Calculated properties

Hf₂Mo₂C₃ in C2/m, monoclinic by DFT (r2SCAN) → resistivity times mean free path along worst axis 23.6 ×10⁻¹⁶ Ω m²
FeAl₃ in Cmcm, orthorhombic by DFT (r2SCAN) → resistivity times mean free path along worst axis 73.0 ×10⁻¹⁶ Ω m²
LaSc₂Mg in P4mm, tetragonal by DFT (r2SCAN) → resistivity times mean free path along worst axis 57.5 ×10⁻¹⁶ Ω m², spin polarisation of current 20 %
UCuAsN in P4/nmm, tetragonal by DFT (r2SCAN) → resistivity times mean free path along worst axis 53.2 ×10⁻¹⁶ Ω m², spin polarisation of current 5 %
Mo₅Pt₄ in I4/mmm, tetragonal by DFT (r2SCAN) → resistivity times mean free path along worst axis 12.0 ×10⁻¹⁶ Ω m²
Y5Pd2Ga in I4/mcm by DFT (r2SCAN) → resistivity times mean free path along worst axis 27.3 ×10⁻¹⁶ Ω m², spin polarisation of current -5 %
SrCaPdPt in Amm2, orthorhombic by DFT (r2SCAN) → resistivity times mean free path along worst axis 179 ×10⁻¹⁶ Ω m²
TaNi₂Pt₈ in C2/m, monoclinic by DFT (r2SCAN) → resistivity times mean free path along worst axis 17.4 ×10⁻¹⁶ Ω m², spin polarisation of current 9 %
SnS in Amm2, orthorhombic by r2SCAN+rVV10 → resistivity times mean free path along worst axis 210 ×10⁻¹⁶ Ω m²
Sr₃Cu₂P₄ in C2/m, monoclinic by DFT (r2SCAN) → resistivity times mean free path along worst axis 310 ×10⁻¹⁶ Ω m²
Hf₃Rh in P4/mmm, tetragonal by DFT (r2SCAN) → resistivity times mean free path along worst axis 12.0 ×10⁻¹⁶ Ω m²
HfZrTiNi₃PdAs₄ in Pm, monoclinic by DFT (r2SCAN) → resistivity times mean free path along worst axis 160 ×10⁻¹⁶ Ω m²
Nb₂Ir₂Au in P4/mbm, tetragonal by DFT (r2SCAN) → resistivity times mean free path along worst axis 14.3 ×10⁻¹⁶ Ω m²
CaMoNiP₂ in I4̄m2, tetragonal by DFT (r2SCAN) → resistivity times mean free path along worst axis 21.6 ×10⁻¹⁶ Ω m²
V₂PTe₂ in R3̄m, rhombohedral by r2SCAN+rVV10 → resistivity times mean free path along worst axis 210 ×10⁻¹⁶ Ω m²
TbOsB2 in Pnma by DFT (r2SCAN) → resistivity times mean free path along worst axis 37.8 ×10⁻¹⁶ Ω m²